Formula	Symmetry	System	Method	Result	measured
tetragonal ScAgC₂	P4/nmm	-	r2SCAN	computed band-gap energy 0.00 eV	-
rhombohedral GaAlO₃	R3c	-	WC	me* 0.33 m_0	-
monoclinic GaAl₂N₃	Cm	+1.5% biaxial strain in the (010) plane	GLLB-SC	harmonic average of the effective mass of holes over crystal directions 0.702 m_0	-
orthorhombic La₂LuAl₃O₉	Cmmm	at 2.5 GPa	PBE	cell volume per atom 10.6 Å3/atom	-
InAlN2	P3m1	on the lattice of InGaN2	GW (G0W0 from PBE)	computed lowest direct band-gap energy E_dir 1.224 eV	Al0.5In0.5N (alloy, wurtzite, P63mc): optical gap = 2.56 eV (film, sputtered on sapphire, degenerate n-type 10^20-10^21 cm-3, Burstein-Moss shifted)
SiGe3C4	P-43m	-3% biaxial strain in the (111) plane	GFN1-xTB (tight binding)	computed lowest direct band-gap energy E_dir 2.895 eV	-
V5Hg3B	P63/mcm	-	PBE	cell volume per atom 15.5 Å3/atom	-
rock-salt PbSe	Fm-3m	-	revPBE	isotropic shear modulus μ (Hill approximation) 25.98 GPa; VRH Young's modulus 64.92 GPa; single-crystal elastic constant C11 105.2 GPa; single-crystal elastic constant C12 12.17 GPa; single-crystal elastic constant C44 17.22 GPa; Poisson's ratio (Voigt–Reuss–Hill average) 0.249	shear modulus = 25.9 GPa (clausthalite), Young's modulus = 64.8 GPa, C11 = 123.7 GPa (rock salt, 298 K), C12 = 19 GPa (300 K), C44 = 16.42 GPa (rock salt, 195.8 K), Poisson's ratio = 0.27 (polycrystal, PECS sintered)